Computed values

formula & space group & method & net magnetic moment μ [μB per atom] \\
\hline
K$_5$BiWO$_4$ & P2$_1$, no. 4 & DFT-r2SCAN & 0.0 \\
K$_3$BaHTe$_2$ & I4mm, no. 107 & DFT-r2SCAN & 0.0 \\
RhSe & P6$_3$/mmc, no. 194 & DFT-r2SCAN & 0.0 \\
BiCuO$_2$ & C2/m, no. 12 & DFT-PBEsol & 0.0 \\
HfTeI & P-1, no. 2 & r²SCAN+rVV10 & 0.0 \\
LaZnSbO & P4/nmm, no. 129 & DFT-HSE06 & 0.0 \\
YCd$_2$InS$_4$ & R-3m, no. 166 & DFT-HSE06 & 0.0 \\
LaSbSe & P4/nmm, no. 129 & r²SCAN+rVV10 & 0.0 \\
RbBrF & I4/mmm, no. 139 & r²SCAN+rVV10 & 0.0 \\
Li$_2$CrO$_2$F & P-3m1, no. 164 & r²SCAN+U & 0.0 \\
HgZn$_2$(PO$_4$)$_2$ & P-1, no. 2 & DFT-r2SCAN & 0.0 \\
Ac2Hg2TlGa5 & P-4m2 & DFT-PBEsol & 0.0 \\
SiO$_2$ & I-42d, no. 122 & r²SCAN+D4 & 0.0 \\
Li3N-type Na$_3$N & - & DFT-r2SCAN & 0.0 \\
TiMo$_5$P$_2$ & I222, no. 23 & DFT-r2SCAN & 0.0 \\
K$_2$Li$_2$Th$_3$P$_4$ & R-3m, no. 166 & r²SCAN+rVV10 & 0.0 \\